At the RPBE//PBE0-D3(BJ) level, the gas-phase reaction W((CH3)3CN)2(N(CH3)2)2 → W((CH3)3CN)2(CH3NCH2) + HN(CH3)2 (remark: the same calculation in ωB97M-V missed its lab check on main-group barriers; the saddle lies below the separated products) shows a transition-state enthalpy relative to reactants at 298 K, one step of 174.4 kJ/mol. At the r2SCAN-D4//ωB97X-D3(BJ) level, Al(C₂H₅)₃ + Si₂H₆ → Al(C₂H₅)₂(SiH₃) + SiH₃CH₂CH₃ (silylation, gas phase) (remark: not checked against measurements) shows an enthalpic barrier at 298 K from infinitely separated reactants along the singlet reaction path of 99.2 kJ/mol. According to r2SCAN-D4//PBE0-D3(BJ), the gas-phase reaction Sb(OiPr)3 → SbH(OiPr)2 + Me2CO (remark: not checked against measurements) has a HTS − H_reactants at 298 K, single step of 147.9 kJ/mol. According to PBE0-D3(BJ), the gas-phase reaction WO2F2 + SiH4 → WO2HF + SiH3F (remark: not checked against measurements) has an enthalpy of activation, ΔH‡, at T = 298 K for a single step, with separated reactants as the zero of enthalpy of 61.9 kJ/mol and an entropy of the transition state relative to the separated reactants at 298 K and 1 bar, single step of -138 J/(mol K). At the PW6B95-D3(BJ)//ωB97X-D3(BJ) level, the homogeneous gas reaction in which Co(CO)₂(NO) oxidatively adds CH₃CH₂I to afford Co(C₂H₅)I(CO)₂(NO) (remark: the same calculation in ωB97M-V missed its lab check on activation energies; spin-contaminated; backside and radical paths weren't searched) shows an enthalpic barrier at 298 K from infinitely separated reactants along the singlet reaction path of 56.4 kJ/mol. According to CCSD(T)//PBE0-D3(BJ), the gas-phase reaction (CH3)3CNH2 → CH3C(CH2)CH3 + NH3 (remark: the same calculation in ωB97M-V missed its lab check on main-group barriers) has a transition-state enthalpy relative to reactants at 298 K, one step of 291.7 kJ/mol. According to r2SCAN-D4//ωB97M-V, the gas-phase reaction SiH2Br2 → SiHBr + HBr (remark: the same calculation in ωB97M-V missed its lab check on main-group barriers; the saddle lies below the separated products) has a transition-state enthalpy relative to reactants at 298 K, one step of 249.6 kJ/mol. According to PW6B95-D3(BJ)//ωB97X-D3(BJ), RuCl₂(CO)₃ + SiH₄ → Ru(SiH₃)Cl(CO)₃ + HCl (silylation, gas phase) (remark: not checked against measurements) has an enthalpic barrier at 298 K from infinitely separated reactants along the singlet reaction path of 5.6 kJ/mol. At the ωB97M-V//ωB97X-D3(BJ) level, the gas-phase abstraction Ru(cymene)(tmm) + OH → Ru(cyclo[C(C(CH3)2)CHCHC(CH3)CHCH])(tmm) + H2O (cymene: p-cymene, tmm: trimethylenemethane) (remark: this method missed its lab check on activation energies) shows an enthalpy of activation at 298 K (doublet pathway, from separated reactants) of -28.6 kJ/mol. According to r2SCAN-D4//ωB97X-D3(BJ), the gas-phase reaction Ru(chd)(CO)2 + Si(NH2)4 → RuH(NHSi(NH2)3)(chd)(CO)2 (second reactant: a molecular model of an amino group; surface modeled: silicon nitride; chd: 1,3-cyclohexadiene) (remark: not checked against measurements) has an enthalpic barrier at 298 K from infinitely separated reactants along the singlet reaction path of 75.8 kJ/mol. At the r2SCAN+rVV10//PBE0-D3(BJ) level, the gas-phase reaction Hf(N(CH3)2)4 → Hf(CH3NCH2)(N(CH3)2)2 + HN(CH3)2 (remark: the same calculation in ωB97M-V missed its lab check on main-group barriers; the saddle lies below the separated products) shows a transition-state enthalpy relative to reactants at 298 K, one step of 144.4 kJ/mol. According to PW6B95-D3(BJ)//ωB97X-D3(BJ), the gas-phase H-atom attack on Ni(dmap)2 that leaves Ni(CH₃N(CH₂)CH₂CH(CH₃)O)(dmap) and releases H₂ (dmap: 1-dimethylamino-2-propoxide) (remark: the same calculation in ωB97M-V missed its lab check on activation energies; spin-contaminated) has an enthalpy of activation at 298 K (doublet pathway, from separated reactants) of 18.3 kJ/mol. At the PBE0-D3(BJ) level, the gas-phase reaction Al(N(CH3)2)2(iPr-amd) → Al(CH3CH(CH3)NC(CH2)NCH(CH3)CH3)(N(CH3)2) + HN(CH3)2 (iPr-amd: N,N'-diisopropylacetamidinate) (remark: the same calculation in ωB97M-V missed its lab check on main-group barriers; the saddle lies below the separated products) shows a transition-state enthalpy relative to reactants at 298 K, one step of 161.7 kJ/mol and a S(TS) − S(reactants) at 298 K and 1 bar, single step of -41 J/(mol K). At the PW6B95-D3(BJ)//ωB97X-D3(BJ) level, the gas-phase ligand exchange SiHCl3 + Al(CH3)3 → SiCl3CH3 + AlH(CH3)2 (remark: not checked against measurements) shows an enthalpic barrier at 298 K from infinitely separated reactants along the singlet reaction path of 67.3 kJ/mol. According to r2SCAN-D4//ωB97X-D3(BJ), the gas-phase oxygen transfer MoOCl4 + CO → MoCl4 + CO2 (remark: the same calculation in ωB97M-V missed its lab check on activation energies; a far lower saddle may exist) has an enthalpy barrier at 298 K with respect to the free reactants on the triplet potential energy surface of 206.8 kJ/mol. According to PBE0-D3(BJ), the gas-phase reaction Al(N(CH3)2)I2 → AlHI2 + CH3NCH2 (remark: the same calculation in ωB97M-V missed its lab check on main-group barriers; the saddle lies below the separated products) has a transition-state enthalpy relative to reactants at 298 K, one step of 158.3 kJ/mol and a S(TS) − S(reactants) at 298 K and 1 bar, single step of 5 J/(mol K).